When Si2CGe [P-4m2] is calculated with revPBE, the density of states within about 0.2 eV of the Fermi energy is 0.203 states/eV per atom and the Fermi velocity averaged over the Fermi surface is 4.718 10⁵ m/s.

We ran RPBE on VN [P6_3/mmc] (starting from the NiAs-type structure) and found that its density of states within about 0.2 eV of the Fermi energy is 0.500 states/eV per atom and its Fermi velocity averaged over the Fermi surface is 2.711 10⁵ m/s.

We ran GGA-PBEsol on WFe2Al [Fm-3m] (remark: not the ground state) and found that its density of states within about 0.2 eV of the Fermi energy is 0.798 states/eV per atom, its Fermi velocity averaged over the Fermi surface is 1.900 10⁵ m/s, its spin polarization around the Fermi energy is 85.80 % and its highest spin magnetic moment among all atomic sites is 0.512 Bohr magnetons.

When FeCoSeTe [Pmm2] ((001) in-plane biaxial strain of -0.75%) is calculated with RPBE, the density of states within about 0.2 eV of the Fermi energy is 0.554 states/eV per atom and the Fermi velocity averaged over the Fermi surface is 3.188 10⁵ m/s.

When antiperovskite Cr3PtN ((111) in-plane biaxial strain of +1.2%) is calculated with GGA-PBEsol, the density of states within about 0.2 eV of the Fermi energy is 1.353 states/eV per atom, the spin polarization around the Fermi energy is 5.75 %, the highest spin magnetic moment among all atomic sites is 0.382 Bohr magnetons, the E_strained − E_unstrained is 5.010 meV per atom and the average in-plane normal stress (+ tensile, − compressive) is 6.154 GPa.

We ran WC on NbRu [P4/mmm] and found that its density of states within about 0.2 eV of the Fermi energy is 1.180 states/eV per atom and its Fermi velocity averaged over the Fermi surface is 4.641 10⁵ m/s.

We ran GGA-PBE on LaPb3 [Pm-3m] (on the lattice of LaIn3) and found that its density of states within about 0.2 eV of the Fermi energy is 0.591 states/eV per atom, its G_Hill is 28.85 GPa, its VRH Young's modulus is 76.77 GPa, its elastic stiffness coefficient c11 is 98.47 GPa, its elastic stiffness coefficient c12 is 64.03 GPa and its elastic stiffness coefficient c44 is 40.76 GPa.

We ran GGA-PBEsol on Mn3Sn [P63/mmc] (+0.5% biaxial strain in the (0001) plane) (remark: doubtful) and found that its density of states within about 0.2 eV of the Fermi energy is 0.968 states/eV per atom and its spin polarization around the Fermi energy is 14.81 %.

We ran DFT-LDA on MoNiSi4 [R-3m] (at p = 2.5 GPa) (remark: doubtful) and found that its density of states within about 0.2 eV of the Fermi energy is 0.254 states/eV per atom.

When RuCoAl2 [P4/mmm] (+1% uniaxial strain along [110]) is calculated with r²SCAN, the density of states within about 0.2 eV of the Fermi energy is 0.439 states/eV per atom and the Fermi velocity averaged over the Fermi surface is 5.275 10⁵ m/s.

We ran GGA-PBEsol on Fe5Pt2Ni3 [P4/mmm] (+1% biaxial strain in the (001) plane) and found that its density of states within about 0.2 eV of the Fermi energy is 0.773 states/eV per atom, its spin polarization around the Fermi energy is -52.35 %, its highest spin magnetic moment among all atomic sites is 2.758 Bohr magnetons, its E_strained − E_unstrained is 2.155 meV per atom and its average in-plane normal stress (+ tensile, − compressive) is 2.790 GPa.

We ran WC on B2 NiAl [Pm-3m] and found that its density of states within about 0.2 eV of the Fermi energy is 0.412 states/eV per atom and its Fermi velocity averaged over the Fermi surface is 7.048 10⁵ m/s.

We ran DFT-LDA on CuBiN2 [I-42d] and found that its density of states within about 0.2 eV of the Fermi energy is 0.445 states/eV per atom.

We ran r²SCAN on Zr2CN [R-3m] ((0001) in-plane biaxial strain of -1.5%) and found that its density of states within about 0.2 eV of the Fermi energy is 0.239 states/eV per atom and its Fermi velocity averaged over the Fermi surface is 8.588 10⁵ m/s.

We ran r²SCAN on RuCo2Ni [P4/mmm] (remark: not the ground state) and found that its density of states within about 0.2 eV of the Fermi energy is 1.086 states/eV per atom, its Fermi velocity averaged over the Fermi surface is 2.929 10⁵ m/s, its spin polarization around the Fermi energy is -35.15 % and its highest spin magnetic moment among all atomic sites is 1.836 Bohr magnetons.

When fcc Ag is calculated with revPBE, the density of states within about 0.2 eV of the Fermi energy is 0.280 states/eV per atom, the Fermi velocity averaged over the Fermi surface is 13.81 10⁵ m/s, the G_Hill is 24.59 GPa, the VRH Young's modulus is 66.77 GPa, the elastic stiffness coefficient c11 is 95.85 GPa and the elastic stiffness coefficient c12 is 69.20 GPa. Experimentally, it has a shear modulus of 29 GPa (fcc), a Young's modulus of 80 GPa (fcc), a C11 of 120 GPa (fcc, single crystal, 298 K) and a C12 of 90.7 GPa (fcc, single crystal, 298 K).

We ran GGA-PBE on CdRuAs2 [R3m] and found that its density of states within about 0.2 eV of the Fermi energy is 0.834 states/eV per atom and its Fermi velocity averaged over the Fermi surface is 3.548 10⁵ m/s.

We ran r²SCAN on Ti3HfCN3 [R3m] ((0001) in-plane biaxial strain of +4.5%) and found that its density of states within about 0.2 eV of the Fermi energy is 0.376 states/eV per atom, its E_strained − E_unstrained is 64.85 meV per atom and its average in-plane normal stress (+ tensile, − compressive) is 21.16 GPa.

We ran r2SCAN+rVV10 on Hf4CN3 [R-3m] and found that its density of states within about 0.2 eV of the Fermi energy is 0.260 states/eV per atom.

We ran GGA-PBE on SnGe [Fmmm] (+1.2% shear strain between [100] and [010]) and found that its density of states within about 0.2 eV of the Fermi energy is 0.402 states/eV per atom, its Fermi velocity averaged over the Fermi surface is 8.797 10⁵ m/s, its E_strained − E_unstrained is 0.370 meV per atom and its shearing stress is 0.363 GPa.

We ran GGA-PBEsol on TaC [P6_3/mmc] (B4-type starting model) and found that its density of states within about 0.2 eV of the Fermi energy is 0.412 states/eV per atom, its Fermi velocity averaged over the Fermi surface is 6.395 10⁵ m/s and its total energy with respect to the NaCl-type structure is 228.6 meV per atom.

When bcc Bi is calculated with GGA-PBE, the density of states within about 0.2 eV of the Fermi energy is 0.677 states/eV per atom and the Fermi velocity averaged over the Fermi surface is 13.17 10⁵ m/s.

We ran GGA-PBEsol on Nb2Se5 [I4/mmm] (at p = 2 GPa) and found that its density of states within about 0.2 eV of the Fermi energy is 0.503 states/eV per atom.

We ran GGA-PBEsol on ZrWGe2 [Immm] and found that its density of states within about 0.2 eV of the Fermi energy is 0.523 states/eV per atom and its Fermi velocity averaged over the Fermi surface is 5.769 10⁵ m/s.